First-principles data

formula, case, functional, remark, "lg(k/s⁻¹) at 25 °C, reactant already adsorbed", "lg(k/s⁻¹) at 250 °C, reactant already adsorbed", "lg(k/s⁻¹) at 600 °C, reactant already adsorbed"
"Si(111), with one H on each top Si atom", "etch step (*Si)2Si(OH)2 + H2O(g) + NH3(g) → (*Si)Si(OH)3 + *SiH + NH3(g) (H2O breaking the Si-Si back bond, with NH3 as the proton's relay; once the site has reacted with 1 H2O), 1.15 nm² cell", transition-state theory on HSE06-D3(BJ)//r²SCAN+rVV10 with a ωB97M-V cluster correction, r2SCAN+rVV10 missed its lab check on barriers; a higher saddle may lie on the way, -6.7, 1.2, 5.5